Crystal; Space group; System; Theory; Remark; Result; lab value
Ga2AlBAs4; R3m; -; PET-MAD-S 1.6 (machine-learned potential); -; average volume per atom 20.4 A^3/atom; -
Mg2SbH; P4/nmm; -; PET-MAD-S 1.6 (machine-learned potential); -; E_form -0.23 eV/atom; -
Zr4CN3; #139; -; r²SCAN; -; mean density of states in a window of roughly ±0.2 eV centred on EF 0.275 states/eV per atom; -
KAu2PSe4; I222; at 4.5 GPa; HSE06; -; average volume per atom 24.4 A^3/atom; -
strontium gold antimonide (Sr2AuSb); #123; -; vdW-DF3-opt2; -; "mean density of states in a window of roughly ±0.2 eV centred on EF 0.306 states/eV per atom; ⟨vF⟩ 6.297 10⁵ m/s; modulus of rigidity (Hill average) 22.77 GPa; polycrystalline Young's modulus (Hill) 57.80 GPa; total energy with respect to the Fm-3m structure 79.21 meV per atom; isotropic Poisson ratio (VRH) 0.269"; -
Tl2BaSn2Te4; C2/m; +3% uniaxial strain along [010]; r²SCAN; -; "lattice parameter along the a axis 18.47 angstrom; unit cell dimension b 4.620 angstrom; c-axis lattice parameter 8.936 angstrom; theoretical density 6.350 g/cm³; average distance from each atom to its closest neighbor 3.088 angstrom; shortest Ba nearest-neighbour distance 3.437 angstrom"; -
CdHgZn2Te4; P3m1; -; DSH; -; calculated smallest direct gap 1.392 eV; -
cesium gold magnesium telluride (CsAuMgTe2); #67; (010) biaxial strain, ε = -3%; HSE06; -; "d_max from Te to its first coordination shell 2.821 angstrom; strain along the (010) plane normal 2.452 %"; -
MgZnZr2Rh2; Imma; -; PBEsol; -; B0 124 GPa; -
vanadium hafnium tungsten sulfide (V2HfWS8); #25; -; rVV10; -; average volume per atom 19.2 A^3/atom; -
Co-In compound Co5In; #189; -; PBEsol; -; average volume per atom 11.9 A^3/atom; -
Hf3Pd3CuAu2In3; #44; -; PBEsol; -; "mean density of states in a window of roughly ±0.4 eV centred on EF 0.411 states/eV per atom; highest Γ-point phonon frequency of the simulation cell 166.8 1/cm; energy of mixing ΔE_mix (reference states: HfPdCuIn and HfPdAuIn, both in space group F-43m) 4.266 meV per atom"; -
strontium niobium selenide (SrNb2Se6); #12; -; SevenNet-0 (machine-learned potential); -; lowest ω_opt(Γ) (< 0 if imaginary) 27.59 1/cm; -
Mg2SnSiAs4; #82; -; TASK; -; harmonic average of the effective mass of holes over crystal directions 0.378 m_0; -
MgPtSi; F-43m; -; HSE06; -; "C44 28.71 GPa; isotropic Poisson ratio (VRH) 0.387; polycrystalline longitudinal elastic wave velocity vl 4.514 km s⁻¹; S-wave velocity of the polycrystalline material 1.940 km s⁻¹; θD^el 252.1 K"; -
scandium aluminum nitride (Sc2AlN3); #139; +0.75% uniaxial deformation along [001]; HSE06; -; "calculated smallest direct gap 1.495 eV; E(ε) − E(0) 0.568 meV per atom; stress along the uniaxial loading direction (positive for tension) 2.406 GPa"; -
AlPOS3; #1; -; MACE-MPA-0 (machine-learned potential); -; B0 24 GPa; -
Ni2SiO4; #227; +1.6% equibiaxial strain in (110), other strain components zero; SevenNet-0 (machine-learned potential); -; "E(ε) − E(0) 6.144 meV per atom; mean in-plane stress (negative in compression) 6.229 GPa"; -
Pt-Al compound Pt5Al; #65; -; PET-OMAD-S (machine-learned potential); -; lowest ω_opt(Γ) (< 0 if imaginary) 90.49 1/cm; -
SrTiO3; R-3; +1.5% biaxial strain in the (10-10) plane; rSCAN; -; calculated band gap 4.03 eV; unstrained SrTiO3 (cubic perovskite, Pm-3m): band gap 3.2 eV
NaLi5O6; Cm; -; HISS; -; calculated band gap 6.07 eV; -
Sc2Co3Ir; R-3m; -; PBEsol; -; "C33 331.9 GPa; C44 85.05 GPa; isotropic Poisson ratio (VRH) 0.310; polycrystalline longitudinal elastic wave velocity vl 5.773 km s⁻¹; S-wave velocity of the polycrystalline material 3.030 km s⁻¹; θD^el 422.0 K"; -
Ti2SSe2Te; #156; -; r2SCAN+rVV10; -; "theoretical density 5.036 g/cm³; average distance from each atom to its closest neighbor 2.540 angstrom; lattice parameter along the a axis 3.558 angstrom; c-axis lattice parameter 12.43 angstrom; average nearest-neighbor distance at the 6-coordinate Ti site 2.574 angstrom"; -
strontium scandium oxide (SrSc2O4); #227; -; r²SCAN; -; "lowest ω_opt(Γ) (< 0 if imaginary) 151.3 1/cm; average electronic part of the relative permittivity 3.828; long-wavelength index of refraction (isotropic average) 1.956; linear birefringence (e-ray index minus o-ray index) 0.000"; -
K2SeO3; #164; -; r2SCAN+D3(BJ); -; E_form -1.64 eV/atom; K2SeO3 (phase not stated): formation enthalpy -979.5 kJ/mol (298 K)
Hg3STe2; #186; -; Stillinger-Weber (force field); -; B0 49 GPa; -
francium yttrium selenide (FrYSe2); #166; +0.8% uniaxial deformation along [11-20]; LDA; -; calculated band gap 1.66 eV; -
ZrAuCu4; P6/mmm; -; PBEsol; -; E_form -0.10 eV/atom; -
Y-Sc compound Y2Sc; #63; fixed La2Sc cell; PBEsol; -; "electron-phonon coupling parameter 0.666; electronic mean free path at T = 300 K 1.579 nm"; -
Au-Ga compound Au2Ga; #194; -; AM05; -; lowest ω_opt(Γ) (< 0 if imaginary) 63.75 1/cm; -
LaH2I; #166; -; HSE06+D3(BJ); without LO-TO splitting; highest Γ-point phonon frequency 1098 1/cm; -
Hg2Zn3S5; R3m; +2% uniaxial strain along [11-20]; PBEsol; -; "E(ε) − E(0) 1.667 meV per atom; stress along the uniaxial loading direction (positive for tension) 1.238 GPa"; -